Computed values

- bare Cu(111) versus amorphous SiO2 with 4.1 OH per nm², initial uptake of (cyclopentadienyl)tris(dimethylamido)hafnium after the inhibitor 1-hexyne (100 Pa; a layer with a one-molecule gap in each cell wherever it stays), precursor at 10 Pa: transition-state theory on optB88-vdW//r2SCAN+rVV10 (no better than guessing on published processes) (remark: r2SCAN+rVV10 missed its lab check on sticking probabilities; first steps on ideal surfaces, not a film's selectivity; one patch of a glass that a learned potential made; the slab has a lower form; this approach missed its lab check on selectivity; uptake on Cu(111) is rough) log10[uptake rate on Cu(111) / uptake rate on SiO2] at 150 °C -0.1, log10[uptake rate on Cu(111) / uptake rate on SiO2] at 250 °C -28.0, log10[uptake rate on Cu(111) / uptake rate on SiO2] at 350 °C -24.5